First-principles data

phosphosilicate glass with one P to eight Si (modelled as Si32P4O74), reaction P=O + HCl → P(Cl)-OH of one molecule with one P=O bond, at one 1.45 Å bond picked as typical, with the attacked P bonded to O at 1.45, O at 1.55, O at 1.55 and O at 1.59 Å, and the double bond's O to 1 P, with the molecule beside it, before it reacts / r²SCAN+rVV10 (remark: the glass is a bond-switching model) / interatomic separation of the attacked P and the double bond's O: 1.45 Å / internuclear distance r between the attacked phosphorus and the chlorine of the attacking molecule: 3.72 Å / interatomic distance between the reacting molecule's Cl and the migrating H: 1.35 Å / O–H separation, O of the double bond to the transferred H: 4.65 Å